Relaxed structures from a DFT study of interstitial O near the interface of HfO2/SiO2 on Si0.75Ge0.25(001) strained to Si

They can include metastable forms and reference structures, such as a clean host or a free molecule. Learned potentials proposed many of the starting structures, and made any amorphous part.

A periodic cell (Ge22H4Hf33O131Si100, charge -2), relaxed in r2SCAN:
290
Lattice="10.8885 0 0 0 10.8885 0 1.0626 -0.3853 38.1647" pbc="T T T"
O 2.865 2.753 0.071
O 8.334 8.124 0.116
Si 4.069 3.853 0.231
Si 9.498 9.262 0.204
Si 1.617 1.738 0.338
Si 2.021 7.051 0.299
Si 4.095 9.379 0.292
Si 7.226 6.973 0.409
Si 7.522 1.792 0.495
Si 9.164 3.561 0.494
Si 0.267 8.131 1.505
Ge 2.851 0.047 1.552
Si 8.537 0.041 1.641
Si 5.699 2.765 1.616
Si 3.091 5.498 1.643
Ge 5.614 8.172 1.643
Ge 8.327 5.383 1.739
Ge 0.092 2.747 1.774
Si 4.319 1.367 2.951
Ge 1.585 4.202 3.009
Si 9.833 6.782 2.972
Si 1.543 9.512 2.981
Ge 7.047 9.605 2.983
Si 6.94 4.082 3.142
Si 4.358 6.795 3.12
Si 9.79 1.282 3.183
Si 5.64 0.034 4.386
Ge 2.958 2.727 4.373
Si 8.37 2.704 4.437
Si 0.229 5.5 4.445
Si 2.936 8.19 4.382
Ge 8.43 8.151 4.364
Si 5.675 5.462 4.525
Si 0.282 10.833 4.481
Si 1.614 1.356 5.818
Si 7.002 1.361 5.769
Si 4.287 4.096 5.803
Si 9.762 4.085 5.789
Si 1.592 6.845 5.772
Si 7.066 6.819 5.837
Si 4.311 9.539 5.782
Si 9.768 9.511 5.793
Si 2.994 0.033 7.183
Ge 8.383 -0.002 7.155
Si 0.234 2.72 7.175
Ge 5.638 2.707 7.167
Ge 2.934 5.473 7.179
Si 8.44 5.464 7.181
Ge 0.208 8.14 7.192
Si 5.683 8.186 7.181
Si 4.317 1.359 8.612
Si 9.765 1.359 8.553
Si 1.57 4.093 8.563
Ge 7.036 4.111 8.554
Si 4.343 6.813 8.568
Si 9.747 6.789 8.62
Si 7.034 9.528 8.578
Ge 1.597 9.563 8.565
Si 11.067 -0.009 9.944
Si 2.967 2.781 9.924
Si 5.72 0.016 9.96
Ge 8.388 2.693 9.976
Si 11.121 5.431 9.967
Si 5.673 5.462 9.956
Ge 2.986 8.17 9.982
Si 8.389 8.183 9.963
Si 1.562 1.402 11.173
Si 9.747 4.091 11.316
Si 1.583 6.791 11.348
Si 7.019 6.825 11.308
Si 4.403 9.548 11.324
Si 7.041 1.322 11.424
Si 4.352 4.1 11.36
Si 9.716 9.537 11.39
Ge 2.979 0.102 12.531
Ge 11.033 2.61 12.623
Si 3.032 5.529 12.697
Ge 8.364 5.453 12.704
Si 11.106 8.15 12.717
Si 5.702 2.725 12.775
Ge 5.709 8.166 12.788
Si 8.416 0.018 12.851
Ge 1.617 4.065 13.848
Si 1.635 9.606 13.888
Si 4.319 1.33 14.099
Si 9.761 6.795 14.13
Si 9.657 1.448 14.231
Si 7.034 4.087 14.166
Si 4.261 6.874 14.232
Ge 7.079 9.533 14.348
Si 2.65 2.497 15.239
Si 0.491 0.206 15.284
Si 11.024 5.181 15.261
Si 3.263 8.761 15.339
Si 5.081 10.398 15.402
Si 5.877 5.684 15.486
Si 8.239 7.815 15.641
O 1.593 1.348 15.718
Si 8.586 3.214 15.749
O 10.098 3.96 15.823
O 6.976 6.828 15.889
H 0.932 5.858 16.315
O 3.029 3.301 16.597
O 11.19 10.24 16.692
H 5.31 -0.069 16.814
O 8.297 1.904 16.753
O 2.478 8.636 16.815
O 7.848 4.177 16.937
O 5.147 5.254 16.873
O 8.887 8.057 17.14
Si 1.272 9.354 17.651
Si 7.787 2.842 18.06
Si 2.547 3.393 18.137
O 10.056 5.891 18.152
O 6.12 3.157 18.341
O 1.02 3.934 18.262
Si 5.26 4.5 18.294
Si 9.799 7.468 18.349
O 11.219 8.248 18.374
O 2.679 1.908 18.76
O 3.71 4.303 18.822
Si 10.459 4.459 18.826
O 1.972 10.246 18.819
O 9.226 3.416 18.885
O 7.607 1.537 19.137
O 5.982 5.484 19.401
Si 2.054 0.741 19.65
O 9.037 7.705 19.806
O 11.43 1.224 20.024
O 6.663 10.102 20.148
Si 7.541 0.602 20.377
O 10.777 4.827 20.39
O 9.097 0.194 20.737
Si 6.359 5.161 20.927
O 2.906 0.555 21.02
Si 10.387 1.004 21.205
O 7.806 4.594 21.363
Si 9.215 7.968 21.389
Hf 6.007 8.796 21.418
O 5.264 4.134 21.59
O 6.314 6.644 21.63
O 7.035 1.24 21.793
O 3.242 5.751 21.826
O 10.352 8.957 21.788
Hf 9.739 4.445 21.926
O 10.056 2.399 22.062
O 4.153 8.232 22.083
O 7.84 8.511 22.187
O 2.819 3.137 22.319
Si 3.871 4.35 22.335
O 9.372 6.574 22.278
O 1.551 7.698 22.312
O 11.108 0.286 22.488
Si 3.012 7.177 22.53
O 5.413 10.248 22.721
Hf 3.12 1.021 22.91
O 11.279 4.789 23.302
Hf 0.701 9.238 23.283
Hf 7.559 6.556 23.411
O 2.6 9.949 23.459
Hf 6.566 0.842 23.646
O 4.873 1.931 23.726
O 1.602 1.808 23.92
O 3.831 4.574 24.004
O 6.448 4.957 23.993
Hf 10.439 1.538 24.085
O 8.848 4.829 24.116
O 8.41 1.952 24.168
O 3.331 7.18 24.211
O 5.876 7.559 24.198
Hf 1.839 3.821 24.326
Hf 4.457 9.157 24.256
Hf 10.406 6.03 24.841
O 11.443 7.83 24.818
O 8.676 7.405 24.91
O 10.633 10.601 24.885
O 6.217 10.121 25.036
Hf 5.032 5.898 25.141
O 3.715 0.322 25.24
Hf 7.508 3.579 25.162
O 10.99 3.051 25.42
O 1.353 5.474 25.61
O 6.565 1.654 25.688
Hf 4.529 2.18 25.852
O 2.709 3.008 26.068
O 5.583 3.991 26.119
Hf 2.142 7.302 26.15
O 3.708 8.75 26.174
O 6.672 6.264 26.502
O 3.739 5.998 26.664
O 9.772 5.988 26.737
O 8.604 9.744 26.658
Hf 6.827 -0.253 26.878
Hf 8.286 7.557 26.897
Hf 10.522 10.402 26.927
O 1.454 0.757 27.017
O 1.278 9.106 27.023
Hf 3.028 10.456 27.046
O 7.988 3.738 27.066
O 9.921 1.429 27.2
Hf 0.935 2.697 27.297
O 4.683 0.895 27.517
O 6.479 8.824 27.709
Hf 6.496 4.893 28.044
O 1.924 6.883 28.222
O 9.97 7.928 28.158
O 7.259 1.116 28.338
O 10.383 3.899 28.35
Hf 8.869 2.48 28.524
O 2.224 3.782 28.479
O 4.887 3.669 28.648
Hf 3.369 5.46 28.642
O 8.021 6.144 28.7
Hf 9.952 5.846 28.873
O 5.21 6.386 29.005
O 2.774 9.69 29.022
O 10.614 10.315 29.027
Hf 0.826 8.495 29.121
Hf 5.587 1.857 29.348
O 0.92 1.852 29.516
Hf 5.759 8.321 29.531
O 7.288 3.443 29.561
O 5.401 10.476 29.828
O 3.718 1.488 30.058
Hf 2.357 2.958 30.348
O 11.05 6.925 30.265
O 9.268 1.856 30.426
O 2.891 5.106 30.538
O 7.375 8.193 30.516
Hf 10.893 0.472 30.731
Hf 3.593 10.343 30.673
O 9.532 4.635 30.895
O 4.404 8.455 31.048
O 0.922 9.342 31.038
O 5.848 2.477 31.397
Hf 7.923 3.22 31.539
O 1.941 0.831 31.765
O 1.055 3.666 31.811
Si 10.573 4.478 32.109
Si 7.706 8.39 32.083
O 3.504 3.367 32.223
O 7.073 4.908 32.226
Hf 11.159 7.848 32.283
O 9.879 0.072 32.431
O 2.387 7.194 32.414
O 9.166 7.83 32.353
O 7.458 9.936 32.465
Hf 2.506 5.164 32.608
Si 4.83 2.582 32.669
O 7.808 1.689 32.786
O 11.229 5.793 32.77
O 6.501 7.572 32.905
O 3.212 9.818 32.864
O 4.255 1.103 33.049
Si 8.408 0.228 33.075
Si 2.745 0.455 33.149
O 4.726 5.925 33.093
Hf 4.052 7.931 33.106
O 9.762 3.563 33.217
Si 6.375 5.919 33.239
O 5.441 3.301 34.002
O 11.195 8.699 34.081
O 1.924 0.759 34.47
O 2.441 5.172 34.573
O 8.263 0.043 34.699
O 7.187 5.821 34.653
Si 9.982 3.414 34.876
O 3.417 7.586 34.968
O 11.51 2.865 35.212
O 8.79 2.484 35.412
O 9.638 4.893 35.416
O 9.261 7.449 35.389
O 3.489 2.525 35.479
Si 5.117 2.779 35.532
Si 10.761 8.117 35.515
Si 1.959 1.942 35.591
Si 8.49 6.041 35.614
Si 2.443 6.423 35.596
Si 7.808 1.217 35.714
O 6.195 1.544 35.661
O 11.821 6.949 35.869
O 5.456 3.772 36.781
O 10.826 9.19 36.764
O 1.869 1.252 37.051
O 2.853 5.853 37.064
O 7.878 5.967 37.115
O 8.133 0.752 37.215
H 5.81 9.565 37.248
H 10.719 3.607 37.336
O 4.046 7.895 37.968

A periodic cell (Ge22H4Hf33O131Si100), relaxed in r2SCAN:
290
Lattice="10.8885 0 0 0 10.8885 0 1.0626 -0.3853 38.1647" pbc="T T T"
O 2.841 2.782 0.078
O 8.308 8.154 0.119
Si 4.051 3.876 0.214
Si 9.478 9.284 0.189
Si 1.597 1.761 0.326
Si 2 7.07 0.289
Si 4.067 9.405 0.261
Si 7.208 6.994 0.392
Si 7.507 1.816 0.481
Si 9.146 3.588 0.473
Ge 2.832 0.072 1.531
Si 0.244 8.153 1.488
Si 8.521 0.068 1.625
Si 5.679 2.79 1.595
Si 3.076 5.523 1.629
Ge 5.588 8.2 1.611
Ge 8.308 5.406 1.722
Ge 0.068 2.774 1.755
Si 4.295 1.395 2.924
Si 9.808 6.81 2.95
Ge 1.558 4.233 2.982
Si 1.518 9.541 2.953
Ge 7.018 9.635 2.95
Si 6.914 4.112 3.116
Si 4.335 6.83 3.093
Si 9.765 1.315 3.162
Ge 2.931 2.757 4.34
Ge 8.399 8.183 4.33
Si 5.614 0.063 4.357
Si 8.341 2.735 4.408
Si 0.203 5.529 4.42
Si 2.908 8.221 4.351
Si 0.258 -0.025 4.451
Si 5.649 5.495 4.491
Si 6.971 1.395 5.736
Si 1.564 6.88 5.74
Si 4.28 9.572 5.746
Si 1.583 1.39 5.782
Si 4.257 4.131 5.762
Si 9.729 4.118 5.754
Si 7.033 6.854 5.797
Si 9.737 9.545 5.753
Ge 8.354 0.032 7.116
Si 2.961 0.067 7.143
Ge 5.606 2.745 7.127
Si 0.199 2.752 7.134
Ge 2.906 5.506 7.14
Si 8.406 5.502 7.137
Si 5.648 8.217 7.141
Ge 11.065 8.178 7.154
Si 9.732 1.393 8.512
Si 1.531 4.13 8.509
Ge 7.004 4.152 8.509
Si 4.308 6.848 8.527
Ge 1.563 9.601 8.526
Si 6.999 9.563 8.526
Si 4.279 1.398 8.562
Si 9.707 6.831 8.569
Si 5.677 0.046 9.897
Si 11.03 0.027 9.915
Ge 8.356 2.736 9.93
Si 2.914 2.812 9.87
Si 5.641 5.501 9.918
Si 11.087 5.478 9.904
Ge 2.949 8.204 9.946
Si 8.353 8.227 9.915
Si 1.525 1.434 11.144
Si 6.994 1.357 11.347
Si 4.285 4.144 11.288
Si 9.724 4.14 11.253
Si 1.524 6.843 11.296
Si 6.976 6.886 11.261
Si 4.365 9.588 11.271
Si 9.678 9.573 11.352
Ge 2.936 0.123 12.508
Ge 11.027 2.695 12.596
Ge 8.36 5.529 12.64
Si 2.981 5.573 12.639
Si 5.593 2.711 12.677
Si 11.045 8.176 12.697
Si 8.349 0.061 12.794
Ge 5.683 8.218 12.768
Ge 1.613 4.119 13.846
Si 6.957 4.112 13.939
Si 1.601 9.611 13.851
Si 4.269 1.342 14.08
Si 9.673 1.45 14.132
Si 9.722 6.829 14.14
Si 4.191 6.947 14.118
Ge 7.054 9.597 14.322
Si 2.638 2.541 15.232
Si 0.492 0.242 15.312
Si 11.03 5.237 15.258
Si 3.243 8.78 15.347
Si 5.057 10.432 15.394
Si 8.218 7.903 15.643
O 1.558 1.408 15.717
Si 8.553 3.469 15.669
O 10.123 3.965 15.806
O 6.835 7.033 15.791
Si 6.518 5.436 15.861
H 0.911 5.902 16.336
O 7.887 4.795 16.503
O 3.047 3.317 16.596
O 8.146 2.26 16.703
O 11.178 10.272 16.7
H 5.282 -0.018 16.801
O 2.442 8.646 16.797
O 5.303 5.234 16.922
O 8.857 8.029 17.157
Si 1.255 9.367 17.667
Si 2.576 3.367 18.143
O 10.077 5.889 18.191
Si 7.856 2.648 18.257
O 1.053 3.939 18.267
O 6.37 3.306 18.382
Si 5.325 4.54 18.385
Si 9.782 7.468 18.381
O 11.193 8.261 18.363
O 9.213 3.442 18.741
O 2.687 1.882 18.75
O 3.787 4.23 18.825
O 1.97 10.247 18.82
Si 10.497 4.461 18.851
O 7.637 1.303 19.094
O 5.966 5.527 19.501
Si 2.072 0.729 19.682
O 9.027 7.699 19.827
O 0.561 1.224 20.049
O 6.71 9.973 20.167
Si 7.586 0.44 20.439
O 10.745 4.711 20.42
O 9.164 0.137 20.733
O 2.935 0.532 21.03
Si 6.409 5.118 21.009
Si 10.432 0.964 21.253
O 7.849 4.459 21.288
Si 9.219 7.935 21.424
Hf 6.023 8.718 21.496
O 5.297 4.085 21.623
O 6.406 6.589 21.714
O 7.071 1.165 21.783
O 3.271 5.695 21.849
O 10.386 8.895 21.801
Hf 9.739 4.403 22.02
O 10.07 2.353 22.091
O 4.166 8.166 22.059
O 2.851 3.087 22.34
O 9.343 6.519 22.268
O 1.569 7.634 22.338
O 7.877 8.504 22.254
Si 3.9 4.299 22.372
O 11.143 0.235 22.517
Si 3.034 7.123 22.553
O 5.425 10.208 22.743
Hf 3.144 0.977 22.947
O 11.312 4.763 23.334
Hf 0.725 9.177 23.314
Hf 7.606 6.577 23.524
O 2.621 9.895 23.462
Hf 6.593 0.8 23.68
O 4.905 1.89 23.735
O 1.621 1.766 23.942
O 3.86 4.528 24.033
O 6.487 4.946 24.001
Hf 10.462 1.487 24.14
O 8.88 4.812 24.141
O 8.43 1.923 24.169
O 3.369 7.144 24.228
O 5.9 7.56 24.223
Hf 4.465 9.14 24.302
Hf 1.862 3.779 24.361
O 11.488 7.774 24.849
Hf 10.451 5.982 24.918
O 10.651 10.544 24.905
O 8.757 7.406 24.97
O 6.239 10.103 25.055
O 3.731 0.283 25.235
Hf 7.521 3.547 25.187
Hf 5.056 5.866 25.16
O 11.01 3.022 25.439
O 6.591 1.624 25.698
O 1.398 5.427 25.656
Hf 4.552 2.148 25.873
O 2.733 2.963 26.09
O 5.605 3.957 26.114
Hf 2.179 7.267 26.191
O 3.734 8.724 26.206
O 6.716 6.226 26.496
O 3.781 5.971 26.687
O 8.617 9.722 26.692
O 9.805 5.944 26.789
Hf 6.837 10.601 26.916
O 1.466 0.725 27.021
Hf 8.314 7.541 26.958
O 1.3 9.073 27.043
Hf 10.537 10.367 26.962
O 8.012 3.709 27.078
Hf 3.035 10.429 27.073
O 9.934 1.4 27.202
Hf 0.954 2.666 27.336
O 4.702 0.859 27.52
O 6.503 8.778 27.722
Hf 6.524 4.871 28.063
O 1.966 6.86 28.249
O 9.991 7.903 28.188
O 7.274 1.09 28.353
O 10.401 3.864 28.375
Hf 8.889 2.446 28.543
O 2.247 3.75 28.498
O 4.912 3.641 28.641
Hf 3.401 5.423 28.67
O 8.037 6.128 28.721
Hf 9.969 5.806 28.921
O 5.242 6.351 29.021
O 2.784 9.678 29.038
O 10.63 10.288 29.045
Hf 0.851 8.466 29.147
Hf 5.605 1.839 29.364
O 0.933 1.82 29.516
O 7.31 3.422 29.568
Hf 5.775 8.291 29.551
O 5.419 10.449 29.828
O 3.737 1.467 30.063
O 11.08 6.893 30.283
O 9.286 1.836 30.442
Hf 2.363 2.926 30.372
O 7.394 8.175 30.526
O 2.913 5.072 30.555
Hf 3.617 10.325 30.687
Hf 10.907 0.446 30.753
O 9.543 4.627 30.897
O 4.412 8.432 31.054
O 0.929 9.32 31.055
O 5.856 2.464 31.4
Hf 7.934 3.202 31.556
O 1.955 0.817 31.767
O 1.057 3.646 31.82
Si 10.579 4.465 32.117
Si 7.716 8.366 32.097
O 3.502 3.337 32.241
O 7.075 4.89 32.225
Hf 11.168 7.826 32.301
O 9.885 0.053 32.445
O 2.395 7.172 32.422
O 9.175 7.801 32.367
O 7.466 9.911 32.478
Hf 2.515 5.144 32.625
Si 4.838 2.561 32.674
O 7.807 1.666 32.793
O 11.236 5.772 32.789
O 6.5 7.55 32.905
O 3.218 9.799 32.867
Si 8.411 0.207 33.085
O 4.27 1.077 33.052
O 4.725 5.902 33.101
Hf 4.058 7.912 33.117
Si 2.756 0.437 33.155
O 9.749 3.551 33.212
Si 6.375 5.898 33.239
O 5.447 3.289 34.001
O 11.204 8.694 34.086
O 1.927 0.749 34.469
O 2.435 5.158 34.588
O 8.26 0.031 34.71
O 7.188 5.804 34.652
Si 9.972 3.405 34.872
O 3.417 7.573 34.976
O 11.5 2.855 35.206
O 8.778 2.481 35.415
O 9.637 4.886 35.413
O 9.26 7.444 35.39
O 3.484 2.521 35.478
Si 5.111 2.775 35.527
Si 10.758 8.115 35.515
Si 1.952 1.939 35.58
Si 8.49 6.035 35.606
Si 2.436 6.416 35.6
Si 7.798 1.212 35.711
O 6.185 1.538 35.671
O 11.818 6.952 35.886
O 5.445 3.78 36.77
O 10.815 9.201 36.756
O 1.854 1.258 37.047
O 2.845 5.849 37.073
O 7.873 5.97 37.108
O 8.12 0.753 37.217
H 5.777 9.592 37.217
H 10.712 3.64 37.323
O 4.012 7.922 37.959

A periodic cell (Ge22H4Hf33O131Si100, charge -2), relaxed in r2SCAN:
290
Lattice="10.8885 0 0 0 10.8885 0 1.0626 -0.3853 38.1647" pbc="T T T"
O 2.879 2.78 0.114
O 8.347 8.154 0.143
Si 4.083 3.882 0.23
Si 9.513 9.29 0.186
Si 2.035 7.071 0.284
Si 4.112 9.401 0.27
Si 1.629 1.763 0.351
Si 7.241 6.999 0.408
Si 7.541 1.822 0.486
Si 9.19 3.59 0.485
Ge 2.876 0.071 1.537
Si 0.289 8.164 1.486
Si 8.565 0.075 1.629
Si 5.724 2.802 1.607
Si 3.113 5.532 1.638
Ge 5.631 8.206 1.632
Ge 8.352 5.411 1.729
Ge 0.108 2.781 1.779
Si 4.345 1.395 2.928
Si 9.859 6.815 2.949
Ge 1.607 4.237 2.997
Si 1.567 9.54 2.961
Ge 7.07 9.64 2.962
Si 6.965 4.117 3.129
Si 4.381 6.829 3.107
Si 9.811 1.313 3.175
Ge 2.987 2.759 4.347
Ge 8.457 8.186 4.335
Si 5.667 0.069 4.364
Si 8.395 2.741 4.419
Si 0.254 5.539 4.425
Si 2.961 8.225 4.362
Si 0.313 -0.023 4.46
Si 5.705 5.498 4.506
Si 7.029 1.398 5.741
Si 1.62 6.881 5.746
Si 1.646 1.391 5.79
Si 4.316 4.127 5.774
Si 9.79 4.124 5.763
Si 7.1 6.856 5.81
Si 9.797 9.543 5.763
Si 4.34 9.575 5.754
Ge 8.417 0.039 7.114
Ge 5.67 2.743 7.138
Si 0.269 2.762 7.137
Ge 2.967 5.511 7.142
Si 5.718 8.225 7.145
Si 3.027 0.07 7.154
Si 8.472 5.502 7.156
Ge 0.24 8.176 7.161
Si 9.802 1.4 8.503
Si 1.608 4.131 8.522
Ge 7.066 4.147 8.522
Si 4.379 6.849 8.523
Ge 1.635 9.594 8.53
Si 7.069 9.575 8.531
Si 4.355 1.392 8.579
Si 9.787 6.826 8.588
Si 5.753 0.044 9.925
Si 11.107 0.04 9.889
Ge 8.426 2.725 9.928
Si 3.01 2.825 9.879
Si 0.282 5.471 9.927
Si 5.701 5.504 9.916
Ge 3.033 8.203 9.941
Si 8.427 8.238 9.907
Si 1.623 1.427 11.117
Si 7.044 6.896 11.237
Si 4.379 4.146 11.323
Si 9.78 4.134 11.254
Si 1.639 6.827 11.309
Si 4.44 9.576 11.294
Si 9.764 9.587 11.327
Si 7.071 1.362 11.374
Ge 3.03 0.139 12.5
Ge 11.119 2.672 12.536
Ge 8.415 5.55 12.596
Si 11.174 8.22 12.64
Si 5.731 2.765 12.716
Si 3.069 5.564 12.688
Si 8.412 0.009 12.79
Ge 5.747 8.195 12.765
Ge 1.656 4.089 13.841
Si 1.719 9.612 13.86
Si 7.073 4.187 14.022
Si 9.819 6.886 14.014
Si 4.376 1.362 14.059
Si 9.826 1.352 14.077
Si 4.317 6.898 14.232
Ge 7.114 9.545 14.342
Si 2.707 2.509 15.205
Si 8.765 3.097 15.217
Si 11.035 5.276 15.166
Si 0.597 0.171 15.295
Si 3.344 8.798 15.345
Si 5.141 10.45 15.389
Si 5.933 5.698 15.482
Si 8.325 7.826 15.589
O 1.639 1.368 15.678
O 9.931 4.168 15.675
O 7.124 6.76 15.839
H 0.923 5.9 16.259
O 7.977 2.51 16.437
O 3.094 3.292 16.558
O 11.272 10.236 16.696
H 5.37 -0.004 16.792
O 2.583 8.703 16.818
O 5.333 5.229 16.905
O 9.02 8.026 17.051
Si 1.342 9.341 17.684
O 6.206 2.996 17.947
O 8.062 0.713 18.028
O 10.104 5.797 18.023
Si 7.796 2.405 18.117
Si 2.591 3.324 18.106
O 1.06 3.879 18.176
Si 5.374 4.319 18.267
Si 9.897 7.376 18.271
O 11.326 8.143 18.279
O 9.208 3.333 18.413
O 2.682 1.829 18.696
Si 10.437 4.331 18.691
O 3.81 4.175 18.767
O 1.952 10.219 18.893
O 6.159 5.097 19.449
Si 7.803 0.526 19.62
Si 2.063 0.742 19.708
O 9.127 7.573 19.688
O 7.479 2.089 19.845
O 6.636 10.307 19.922
O 0.568 1.271 20.06
O 10.6 4.581 20.278
O 9.163 0.133 20.437
Si 6.365 4.859 21.038
O 2.911 0.608 21.068
Si 10.342 0.934 21.166
Si 9.198 7.795 21.289
O 7.802 4.286 21.492
O 5.19 3.874 21.634
Hf 6.247 9.532 21.638
O 10.327 8.778 21.734
O 3.431 5.827 21.823
O 6.237 6.279 21.76
O 7.745 8.237 21.905
O 9.966 2.288 22.049
Hf 9.708 4.344 21.959
O 1.812 7.863 22.118
O 9.336 6.429 22.206
O 4.454 8.382 22.213
O 2.771 3.196 22.41
Si 3.879 4.374 22.413
O 10.969 0.166 22.454
Si 3.248 7.298 22.47
O 7.476 -0.142 22.551
O 4.986 -0.165 22.878
Hf 3.194 1.046 22.99
Hf 0.72 9.164 23.185
O 11.245 4.756 23.306
Hf 7.459 6.519 23.345
O 2.531 10.005 23.546
Hf 6.533 0.842 23.933
O 1.515 1.772 23.892
O 4.886 2.135 23.956
Hf 10.382 1.482 24.061
O 3.767 4.659 24.06
O 8.808 4.813 24.146
O 6.398 4.935 24.079
O 8.323 2.041 24.198
O 3.355 7.252 24.184
Hf 1.799 3.789 24.337
O 5.915 7.579 24.299
Hf 4.397 9.222 24.302
O 11.454 7.781 24.701
Hf 10.347 6.01 24.838
O 8.68 7.4 24.895
O 10.565 10.591 24.908
O 6.137 10.123 25.131
Hf 7.486 3.62 25.226
Hf 5.022 5.947 25.185
O 3.675 0.387 25.313
O 10.928 3.017 25.425
O 1.301 5.467 25.624
O 6.577 1.63 25.91
Hf 4.502 2.243 25.994
O 2.647 3 26.096
Hf 2.09 7.3 26.117
O 5.551 4.027 26.223
O 3.64 8.766 26.185
O 6.653 6.249 26.566
O 3.686 6.037 26.681
O 9.723 5.975 26.745
O 8.525 9.751 26.706
Hf 8.244 7.55 26.862
Hf 10.452 10.402 26.927
Hf 6.748 -0.26 27.021
O 1.2 9.09 27.003
O 1.383 0.753 27.059
Hf 2.965 10.466 27.058
O 9.859 1.428 27.246
O 7.954 3.736 27.151
Hf 0.863 2.695 27.292
O 4.649 0.837 27.612
O 6.413 8.777 27.757
Hf 6.447 4.872 28.106
O 1.839 6.868 28.213
O 9.915 7.922 28.158
O 10.345 3.888 28.389
O 7.243 1.05 28.495
O 2.173 3.774 28.492
Hf 8.826 2.475 28.573
Hf 3.283 5.469 28.635
O 4.83 3.593 28.687
O 7.979 6.119 28.758
Hf 9.902 5.848 28.87
O 5.141 6.343 29.044
O 2.713 9.656 29.017
Hf 11.658 8.493 29.11
O 10.566 10.307 29.058
Hf 5.541 1.815 29.418
O 0.894 1.838 29.564
O 7.235 3.421 29.622
Hf 5.714 8.277 29.569
O 5.33 10.41 29.882
O 3.673 1.444 30.135
O 10.99 6.938 30.283
Hf 2.335 2.951 30.354
O 9.248 1.86 30.486
O 2.839 5.115 30.551
O 7.334 8.181 30.559
Hf 3.503 10.288 30.688
Hf 10.859 0.464 30.752
O 9.492 4.617 30.934
O 0.934 9.331 31.047
O 4.328 8.401 31.074
O 5.825 2.437 31.457
Hf 7.896 3.205 31.573
O 1.898 0.805 31.824
O 1.035 3.655 31.831
Si 10.55 4.463 32.125
Si 7.674 8.388 32.117
O 3.486 3.374 32.237
O 7.047 4.899 32.264
Hf 11.131 7.837 32.269
O 9.136 7.836 32.398
O 9.852 0.039 32.462
O 2.35 7.187 32.456
O 7.418 9.932 32.51
Hf 2.473 5.16 32.61
Si 4.794 2.577 32.706
O 11.2 5.784 32.783
O 7.798 1.686 32.851
O 6.469 7.569 32.945
O 3.21 9.812 32.909
Si 8.386 0.215 33.105
O 4.212 1.124 33.148
O 4.7 5.915 33.129
Hf 4.028 7.921 33.119
Si 2.72 0.443 33.19
O 9.757 3.552 33.254
Si 6.347 5.914 33.266
O 5.417 3.313 34.031
O 11.196 8.684 34.086
O 1.906 0.743 34.525
O 2.403 5.161 34.592
O 8.251 0.032 34.738
O 7.171 5.821 34.683
Si 9.973 3.413 34.899
O 3.396 7.582 35
O 11.497 2.863 35.259
O 9.253 7.453 35.417
O 3.475 2.534 35.536
O 8.787 2.486 35.462
Si 5.103 2.786 35.547
O 9.627 4.892 35.451
Si 10.758 8.115 35.512
Si 1.947 1.942 35.616
Si 8.481 6.044 35.621
Si 2.422 6.416 35.6
Si 7.796 1.22 35.728
O 6.184 1.556 35.701
O 11.807 6.952 35.919
O 5.454 3.794 36.79
O 10.823 9.21 36.755
O 1.863 1.262 37.091
O 2.851 5.852 37.077
O 7.876 5.984 37.134
O 8.12 0.755 37.239
H 5.829 9.587 37.229
H 10.77 3.655 37.347
O 4.066 7.912 37.965
